{"compound": "interstitial Ru in amorphous CaMgSi₂O₆", "system": "charge +3, Fermi level at mid-gap, mean over cells' lowest sites", "method": "r²SCAN+rVV10 on r²SCAN geometries", "remark": "not checked against measurements; a learned potential made the glass", "solution energy (against bulk Ru) [eV]": 3.91, "solution energy (against a free Ru atom) [eV]": -2.76}
{"compound": "an extra Mg atom in amorphous Zr41Si11N48", "system": "relaxed from the largest voids, mean over sites", "method": "RPBE on r²SCAN geometries", "remark": "not checked against measurements; a learned potential made the glass; the glass settled further at some sites", "solution energy (against bulk Mg) [eV]": 0.35}
{"compound": "interstitial Ru in amorphous As₂Se₃", "system": "charge +4, Fermi level at mid-gap, mean over cells' lowest sites", "method": "r2SCAN", "remark": "not checked against measurements; a learned potential made the glass; the guest binds to a flaw of the glass in some cells", "solution energy (against bulk Ru) [eV]": 2.72, "solution energy (against a free Ru atom) [eV]": -3.55}
{"compound": "cubic trimolybdenum silicide", "space_group": "Pm3̄n", "system": "Fe replacing Mo", "method": "PBEsol on r²SCAN geometries", "remark": "not checked against measurements", "solution energy (against bulk Fe and bulk Mo) [eV]": 0.88}
{"compound": "additional W atom in porous low-k organosilicate (SiCOH) containing two CH3 groups for every three Si", "system": "charge +2, Fermi level at mid-gap, mean over cells' lowest sites", "method": "HSE06 on r²SCAN geometries", "remark": "not checked against measurements; the glass is a bond-switching model", "solution energy (against a free W atom) [eV]": -0.62}
{"compound": "trigonal ditantalum nitride", "space_group": "P3̄1m", "system": "C at a vacancy trap on the Ta sublattice, C next to 5 Ta, host N displaced off the lattice sites, including the vacancy's formation, C taken from CH4 with release of H2, removed Ta referred to the pure element", "method": "PBEsol on rescaled r²SCAN geometries", "remark": "not checked against measurements", "solution energy (without zero-point energy) [eV]": 3.60, "solution energy (with zero-point energy from r2SCAN) [eV]": 3.07}
{"compound": "V2AlC", "space_group": "P63/mmc", "system": "Pt on C's site", "method": "optB86b-vdW on r²SCAN geometries", "remark": "not checked against measurements", "solution energy (against bulk Pt and diamond) [eV]": 5.38}
{"compound": "RuTi", "space_group": "Pm-3m", "system": "Ga on Ti's site, rich limits set by the pure elements or spontaneous vacancies, ignoring other compounds", "method": "r2SCAN", "remark": "not checked against measurements", "solution energy (Ru-rich, Ga from bulk Ga) [eV]": -1.46, "solution energy (Ti-rich, Ga from bulk Ga) [eV]": 0.24}
{"compound": "TaC", "space_group": "Fm-3m", "system": "Ir on C's site, rich limits set by the pure elements or spontaneous vacancies, ignoring other compounds", "method": "r2SCAN", "remark": "not checked against measurements", "solution energy (Ta-rich, Ir from bulk Ir) [eV]": 4.30, "solution energy (C-rich, Ir from bulk Ir) [eV]": 4.93}
{"compound": "cubic trinickel silicide", "space_group": "Pm3̄m", "system": "K replacing Si, rich limits set by the pure elements or spontaneous vacancies, ignoring other compounds", "method": "r2SCAN", "remark": "not checked against measurements", "solution energy (Ni-rich, K from bulk K) [eV]": 5.15, "solution energy (Si-rich, K from bulk K) [eV]": 6.89}
{"compound": "cubic titanium mononitride", "space_group": "Fm3̄m", "system": "In replacing N, rich limits set by the pure elements or spontaneous vacancies, ignoring other compounds", "method": "PBEsol on r²SCAN geometries", "remark": "not checked against measurements", "solution energy (Ti-rich, In from bulk In) [eV]": 8.33, "solution energy (N-rich, In from bulk In) [eV]": 10.87}
{"compound": "interstitial Ni in amorphous Hf₂Si₂O₅N₂", "system": "charge +2, Fermi level at mid-gap, mean over cells' lowest sites", "method": "r²SCAN+rVV10 on r²SCAN geometries", "remark": "not checked against measurements; a learned potential made the glass", "solution energy (against bulk Ni) [eV]": 1.27, "solution energy (against a free Ni atom) [eV]": -3.58}